Compound & Symmetry & System & Theory & Result \\
\hline
D022 TiAl$_3$ & I4/mmm & +0.8% [001] uniaxial strain & PBE & density of states within about 0.2 eV of the Fermi level 0.431 states/eV per atom; mean Fermi velocity 4.680 10⁵ m/s; energy relative to the unstrained cell 0.559 meV/atom; uniaxial stress, positive in tension 1.634 GPa \\
TaNbP$_2$ & P4/mmm & - & PBEsol & density of states within about 0.2 eV of the Fermi level 0.683 states/eV per atom; shear modulus (Hill average) 83.80 GPa; Young's modulus (Hill average) 219.5 GPa; elastic constant C11 295.3 GPa; elastic constant C12 216.9 GPa; elastic constant C13 65.41 GPa \\